When an O atom (bonded to 1 In and 2 Ga; 2.84 Å from the defect) at an O vacancy (charge +2; the missing O was bonded to 2 In, 1 Ga and 1 Zn; nearest metals In at 2.0 Å, Zn at 2.1 Å, Ga at 2.3 Å, In at 2.8 Å and In at 2.8 Å) in amorphous InGaZnO4 (cooled at 3 K/ps) is calculated with HSE06 on r2SCAN geometries (remark: such values missed their lab check; a learned potential made the glass; includes a lasting rearrangement of the glass), the ¹⁷O C_Q is 6.16 MHz.